Calculated properties

Within PBEsol ΔSCF on HSE06 geometries, a Si atom (bonded to 4 O at 1.59 to 1.65 Å; 1.7 Å into the amorphous SiO2 from the interface at the C face (000-1) of 4H-SiC) in a stack of 4H-SiC with a nitrided SiO2 dielectric on its polar faces (remark: atoms' shifts narrowly missed their lab check; one small model of the interface; the frozen core made Si's shifts 12% too large in test molecules; includes this model's interface dipole) is found to have a Si 2p binding energy shift relative to the average inside the 4H-SiC of 2.31 eV, an initial-state Si 2p core-level BE shift with the mean line inside the 4H-SiC taken as zero of 1.09 eV and a final-state contribution to the Si 2p core-level shift relative to the mean line inside the 4H-SiC of 1.22 eV.
The etch step (*N)2(*NH)Si(OH) + HCl(g) → (*N)(*NH)SiCl(OH) + *NH (HCl breaking the Si-N back bond (to *N)) on (0001) face of beta-Si3N4 carrying 6.0 OH and 6.0 NH groups per square nanometer (1.50 nm² supercell) was studied in HSE06-D3(BJ)//r2SCAN+rVV10 (remark: r2SCAN+rVV10 missed its lab check on barriers; the surface is metastable, as it has a lower form), where its activation energy Ea with respect to the adsorbed reactant state equals 2.98 eV, its saddle-point energy relative to the separated-reactant asymptote equals 2.63 eV and its reverse energy barrier ΔE‡ relative to an intermediate equals 2.48 eV.